First-principles data

Q: What does DFT (LDA) give for Hf5C2N3 (I4/mmm)?
A: The density of electronic states g(E) within roughly 0.2 eV on either side of the Fermi level is 0.237 states/eV per atom.

Task: estimate the DFT-r2SCAN result for β-CrPO4 (Cmcm) (+3% biaxial strain parallel to (001)) (remark: not the ground state).
Answer: longest center-to-vertex distance in the P coordination polyhedron 1.593 Å and lattice strain Δd/d_0 of the (001) planes -2.290 %